First-principles data

formula, case, method, remark, O 1s BE shift (initial state only) vs. mean O BE of the defect-free film [eV], "ΔE_B(O 1s, initial state) with respect to the same site in the defect-free cell [eV]"
amorphous InGaZnO4 generated with a cooling rate of 3 K/ps, "O atom (bonded to 2 Ga and 1 Zn; 3.96 Å from the defect) at an O vacancy holding one H (charge -1; as H on metal; the missing O was bonded to 2 In and 1 Ga; nearest metals Ga at 1.5 Å, In at 1.8 Å, In at 2.3 Å, Zn at 3.1 Å and Zn at 3.2 Å)", r2SCAN meta-GGA, "not checked against measurements; a learned potential made the glass; it may ionize in a larger cell; metals trap two of the electrons, and in HSE06 such forms are almost never as stable as charge +1; without the cell's charged background, about 0.2 eV higher per unit of positive charge; with the core hole its sign may differ", 0.28, 0.05